{"compound": "Ir(111), with a quarter layer of O in fcc hollows (2×2)", "system": "surface Ir atom (bonded to 9 Ir, and to Cl of the adsorbate; 1.2 Å below the adsorbate-free surface's top heavy atom) beside intact adsorbed AlCl3, coverage 0.98 per nm²", "method": "PBEsol ΔSCF on r²SCAN+rVV10 geometries", "remark": "its lab check passed, but had no case like this", "Ir 4f7/2 binding energy (referenced to the Fermi level, calibrated to one measured line) [eV]": 60.46, "ΔBE(Ir 4f7/2) vs. the substrate peak [eV]": -0.35}